Computed values

WC gives the neutral arsenic vacancy in a sheet of As2Te3 (supercell size: 35 atoms, chemical potential limit: As-rich) (remark: doubtful: it includes the strain energy of another functional's geometry) a formation energy E_f of 2.11 eV.
r²SCAN gives a neutral zirconium antisite on the tin site in AuInSnZr [Pmmm, orthorhombic] (32-atom cell, chemical potentials of the pure elements) a formation energy E_f of -0.54 eV.
GGA-PBEsol gives a neutral bismuth antisite on the titanium site in Bi3CuTi2 [P-4m2, tetragonal] (24-atom cell, chemical potentials of the pure elements) a formation energy E_f of 1.60 eV.
GGA-PBEsol predicts that the neutral calcium vacancy (8-fold site) in Ag2Ca3Mg [P4/mmm, tetragonal] (24-atom cell, chemical potentials of the pure elements) has a formation energy E_f of 1.40 eV.
HSE predicts that a neutral hafnium antisite on the iridium site in HfIr2Sc2 [P-3m1, trigonal] (45-atom cell, chemical potentials of the pure elements) (remark: doubtful: it includes the strain energy of another functional's geometry) has a formation energy E_f of 5.13 eV.
r2SCAN+D3(BJ)-ATM predicts that the neutral titanium self-interstitial in Ge2SbTi5 [I4/mcm, tetragonal] (32-atom cell, chemical potentials of the pure elements) has a formation energy E_f of 3.29 eV.
BLYP predicts that a neutral gold antisite on the germanium site in Al4AuGe2Sr [R-3m, rhombohedral] (32-atom cell, chemical potentials of the pure elements) (remark: doubtful: it includes the strain energy of another functional's geometry) has a formation energy E_f of -0.02 eV.
r2SCAN+SOC predicts that the neutral titanium vacancy in Al2AuTi [P4/mmm, tetragonal] (32-atom cell, chemical potentials of the pure elements) has a formation energy E_f of 1.95 eV.
r²SCAN predicts that neutral interstitial lithium in BiMgO3 [R-3, rhombohedral] (70-atom cell, chemical potentials of the pure elements) (remark: doubtful: the run may have ended in a false, metastable or unconverged electronic or spin state) has a formation energy E_f of -1.93 eV.
optB88-vdW gives neutral interstitial hydrogen in cubic Hf3N4 [I-43d, cubic] (supercell size: 28 atoms, chemical potential limit: N-rich) (remark: doubtful: it includes the strain energy of another functional's geometry) a formation energy E_f of 2.38 eV.
HSE gives the neutral nickel vacancy (site 8 of 8) in Ni31Si12 [P321, trigonal] (supercell size: 43 atoms, chemical potential limit: Si-rich) (remark: doubtful: it includes the strain energy of another functional's geometry) a formation energy E_f of 0.43 eV.
GGA-PBEsol gives a neutral C-on-N antisite (next to 6 Nb) in Ta3Nb2C2N3 [P3m1] (40-atom cell, from the pure elements) a formation energy E_f of 2.25 eV.
GGA-PBEsol gives the neutral carbon vacancy (4-fold site) in C2SiW [R3m, rhombohedral] (28-atom cell, chemical potentials of the pure elements) a formation energy E_f of 0.26 eV.
GGA-PBEsol predicts that a neutral Cs interstitial in Cs3CdCl5 [I4/mcm] (36-atom cell, from the pure elements) has a formation energy E_f of 0.40 eV.
r2SCAN+D3(BJ) predicts that a neutral Ti-on-Pt antisite in Ti4Pt4GeSi3 [I-42m] (24-atom cell, from the pure elements) has a formation energy E_f of 4.78 eV.
r²SCAN predicts that a neutral Cs vacancy (7-fold site) in Cs2AgCl [Cmcm] (40-atom cell, from the pure elements) (remark: doubtful) has a formation energy E_f of 1.32 eV.
r²SCAN gives a neutral niobium antisite on the chromium site in CrNb2 [I4/mmm, tetragonal] (supercell size: 27 atoms, chemical potential limit: Cr-rich) a formation energy E_f of -0.21 eV.
rVV10 predicts that the neutral tin vacancy in RuSn [Pm-3m, cubic] (supercell size: 32 atoms, chemical potential limit: Sn-rich) (remark: doubtful: it includes the strain energy of another functional's geometry) has a formation energy E_f of 0.76 eV.
r²SCAN predicts that a neutral Ca-on-La antisite in CaLa2CoO6 [R-3] (30-atom cell, from the pure elements) (remark: doubtful: the run may have ended in a false, metastable or unconverged electronic or spin state) has a formation energy E_f of 3.00 eV.
HSE gives the neutral carbon vacancy in CTi2 [P-3m1, trigonal] (supercell size: 27 atoms, chemical potential limit: Ti-rich) (remark: doubtful: it includes the strain energy of another functional's geometry) a formation energy E_f of 0.69 eV.
HSE predicts that the neutral oxygen vacancy in COZr4 [Pnc2, orthorhombic] (24-atom cell, chemical potentials of the pure elements) (remark: doubtful: it includes the strain energy of another functional's geometry) has a formation energy E_f of 5.73 eV.
r²SCAN predicts that the neutral potassium vacancy in BiCl6Cu2K [R-3, rhombohedral] (40-atom cell, chemical potentials of the pure elements) has a formation energy E_f of 3.74 eV.
PET-MAD-S 1.6 (machine-learned potential) gives a neutral Ti vacancy in Ti6PdSn [Pm-3] (32-atom cell, from the pure elements) a formation energy E_f of 2.09 eV.
optPBE-vdW predicts that the neutral palladium vacancy (site 4 of 7) in Ni2Pd13 [P-1, triclinic] (supercell size: 30 atoms, chemical potential limit: Ni-rich) (remark: doubtful: it includes the strain energy of another functional's geometry) has a formation energy E_f of 1.05 eV.